Task: estimate the GFN1-xTB (tight binding) result for Si7C [I-42m] (at 2.5 GPa).
Answer: calculated Eg^dir 0.538 eV

In experiments on BeSe (F-43m), the smallest direct gap is 5.5 eV (zincblende, direct gap at zone centre).
Q: What does DD-r2SCANH give for zinc-blende BeSe [F-43m]?
A: The calculated Eg^dir is 5.954 eV.